DFT results

compound & system & theory & remark & electron affinity [eV] \\
\hline
Sb2SeTe2 & two-dimensional crystal, two layers, turned 180°, Se over a deeper Te & PBE+D3(BJ) & doubtful & 4.02 \\
SbNbC2 & sheet & SCAN & doubtful & 5.16 \\
WSeTe & two-dimensional crystal, two layers, turned 180°, Te over W & vdW-DF-C09 & doubtful & 4.75 \\
MoS2 (molybdenum disulfide) & two-dimensional crystal & rSCAN & - & 4.29 \\
InS (indium monosulfide) & two-dimensional crystal & DFT-HSE06 & - & 4.19 \\
ZrS2 & sheet, two layers, parallel, S over a deeper S & PBE+rVV10L & - & 5.39 \\
Cd2AsBr & two-dimensional crystal & DFT-r2SCAN & doubtful & 4.27 \\
Sb2Se2Te & two-dimensional crystal & r2SCAN+D4 & doubtful & 4.07 \\
GeC (germanium carbide) & two-dimensional crystal, two layers, parallel, C over a hollow & revTPSS & doubtful & 3.14 \\
AsSbSe2Te & two-dimensional crystal, two layers, turned 180°, Se over Se & DFT-r2SCAN & doubtful & 4.94 \\
PtSe2 (platinum diselenide) & two-dimensional crystal, two layers, turned 180°, Se over a deeper Se & DFT (LDA) & doubtful & 4.72 \\
Bi2Se3 & sheet, two layers, parallel, Se over Se & PBE+D3(BJ) & - & 5.00 \\
GaSe (gallium selenide) & two-dimensional crystal, two layers, turned 180°, Se over Se & PBE+D3(BJ) & - & 3.91 \\
MoSeTe & two-dimensional crystal, two layers, parallel, Te over Se & DFT-r2SCAN & doubtful & 4.86 \\
WS2 & sheet & HSE06@PBE & doubtful: the step to a band edge, which was taken from another method's bands, may not hold here & 3.34 \\
SnO2 (tin dioxide) & two-dimensional crystal, two layers, parallel, O over O & PBE+D3(BJ) & - & 5.87 \\
ScBiSe2Te & two-dimensional crystal, two layers, parallel, Te over a deeper Se & PBE+D3(BJ) & doubtful & 3.88 \\
MoSSe & two-dimensional crystal, two layers, parallel, Se over Mo & DFT-PBE & doubtful & 5.06 \\
VPO3 & two-dimensional crystal & DFT-HSE06 & doubtful: a missing or small moment may come from starting with too little spin, or none & 4.98 \\
ZrSeTe & sheet, two layers, turned 180°, Te over Zr & HSEsol & doubtful & 5.20 \\
Bi2Te3 (bismuth telluride) & two-dimensional crystal & r2SCAN+D3(BJ) & - & 4.21 \\
MoTe2 & sheet, two layers, parallel, Te over Mo & optB86b-vdW & doubtful & 4.03 \\
ordered InSe0.5S0.5 & two-dimensional crystal & PBE+D3(BJ) & doubtful & 4.54 \\
GaS (gallium(II) sulfide) & two-dimensional crystal, two layers, turned 180°, S over a hollow & r2SCAN+D3(BJ) & - & 3.83 \\